1. ThRh2Ge2 [I4/mmm]: phonons alone in PBEsol, at 300 K electron MFP at 300 K 5.9 nm
2. Bi1 Cu2 I2 [P-3m1, No. 164]: r2SCAN+rVV10 crystallographic density D_x 6.74 g/cm3, cohesive energy 2.86 eV per atom
3. Al1 Ga3 [Pm-3m, No. 221]: r2SCAN crystallographic density D_x 5.72 g/cm3, cohesive energy 2.90 eV per atom, DOS at the Fermi level 0.374 per eV per atom
4. Nb5N7 [C2/m]: r2SCAN crystallographic density D_x 6.60 g/cm3, cohesive energy 6.59 eV per atom, DOS at the Fermi level 0.234 per eV per atom
5. Br1 Cr1 O1 [Pmmn, No. 59]: r2SCAN+U+rVV10 electron effective mass m* 1.59 m₀
6. Al2 Pt2 Sr1 [I4/mmm, No. 139]: r2SCAN calculated bandgap 0.00 eV
7. As1 Pt3 Tl1 [P4mm, No. 99]: r2SCAN formation energy from the elements -0.29 eV per atom
8. Mg2SnCl6 [P-31m]: HSE06 calculated smallest valence-to-conduction band separation at the same k-point 4.12 eV
9. Au2 Pd1 [C2/m, No. 12]: anisotropic Eliashberg theory in r2SCAN superconducting transition temperature from anisotropic Eliashberg theory with the r2SCAN functional 0.0 K
10. H3 Ti1 V1 [Cmmm, No. 65], ISPIN = 1: r2SCAN formation energy from the elements -0.33 eV per atom
11. Cd1 Hg1 Li1 Mg1 [F-43m, No. 216]: r2SCAN crystallographic density D_x 7.44 g/cm3, cohesive energy 1.42 eV per atom, DOS at the Fermi level 0.229 per eV per atom
12. NbOsSb [F-43m], element: Sb: PBEsol, harmonic one-dimensional root mean square displacement of antimony atoms at 298 K (PBEsol) 0.061 Å
13. Al1 N1 O4 [P2_1/m, No. 11]: HSE06 calculated smallest valence-to-conduction band separation at the same k-point 5.45 eV
14. Au2 Na1 P2 Sr1 [P-3m1, No. 164]: PBEsol crystallographic density D_x 7.26 g/cm3, DOS at the Fermi level 0.17 per eV per atom
15. RuP4 [C2/m]: r2SCAN magnetic moment per atom 0.00 μB/atom
16. H2 Li1 Pd2 [P-3m1, No. 164]: anisotropic Eliashberg theory in PBEsol anisotropic Eliashberg T_c 0.0 K
17. Ag1 As1 P1 Sc1 Zn1 [P3m1, No. 156]: PBE volume 19.0 Å^3/atom
18. ThRu3B2 [P6/mmm]: r2SCAN magnetic moment per atom 0.00 μB/atom
19. C4 Ru1 Sc3 [Immm, No. 71], element: Ru: a learned potential, harmonic, on a structure that the potential relaxed and DFT didn't lowest zone-center optical phonon frequency (MLIP, imaginary shown as negative) 201 1/cm, MLIP highest zone-center phonon frequency without the non-analytical correction 1113 1/cm, lowest phonon frequency at cell-doubling wavevectors from a machine-learning potential (negative if imaginary) 18 1/cm, MLIP minimum phonon frequency ω_min (negative if imaginary, otherwise 0) 0 1/cm, highest phonon wavenumber calculated with a machine-learning force field 1113 1/cm, ⟨ω_ph⟩ (ML potential) 418 1/cm
20. LuRh3 [P63/mmc]: r2SCAN formation energy from the elements -0.56 eV per atom
21. Ba2GaSn [Amm2]: r2SCAN crystallographic density D_x 5.06 g/cm3, ΔE vs. competing phases 51 meV/atom, cohesive energy 3.21 eV per atom, DOS at the Fermi level 0.39 per eV per atom
22. I2 La2 Te1 [R-3m, No. 166]: r2SCAN+rVV10 magnetic moment per atom 0.00 μB/atom
23. Be1 Br1 N3 [P2/c, No. 13]: r2SCAN+rVV10 volume 16.3 Å^3/atom
24. In2 Y1 [Cmmm, No. 65]: r2SCAN formation energy from the elements -0.57 eV per atom
25. Cl1 H4 N1 O3 [R3m, No. 160]: r2SCAN+D4 formation energy from the elements -0.41 eV per atom [experiment: Cl1 H4 N1 O3 (solid): formation enthalpy = -272 kJ/mol]
26. Ba2 Se4 Zr1 [P4_2/ncm, No. 138]: r2SCAN+rVV10 calculated smallest valence-to-conduction band separation at the same k-point 0.78 eV
27. Mn1 Te1 [P6_3/mmc, No. 194]: HSE06 calculated bandgap 1.27 eV [experiment: Mn1 Te1 (NiAs type, P63/mmc): band gap = 1.27 eV]
28. O6 Te1 Ti2 [P31m, No. 157]: r2SCAN with independent particles and HSE06's gap, where absorption reaches 1 per μm threshold energy hν for an absorption coefficient of 1 per micron 3.65 eV
29. F5 H3 Sr1 [Pcca, No. 54]: the Bethe-Salpeter equation (on r2SCAN's bands) total oscillator strength f_tot of the first bright exciton 0.34 per nm³, singlet–triplet energy gap ΔE_ST 146.6 meV, oscillator strength f of the lowest-energy bright exciton, maximized over light polarization 1.0 per nm³, S_1 exciton binding energy (BSE) 1.987 eV, first bright exciton energy above S_1 291 meV, energy spacing from the lowest singlet exciton (S_1) to the first nondark one 291 meV
30. Ag1 Cu2 Ti6 [I4/mmm, No. 139]: r2SCAN+rVV10 volume 15.7 Å^3/atom
31. perovskite BaZrS3 [Pnma]: r2SCAN+rVV10 (remark: without LO-TO splitting) highest-frequency Γ mode without LO–TO splitting 429 1/cm
32. BaPd2Si [Pmmn]: r2SCAN formation energy from the elements -0.75 eV per atom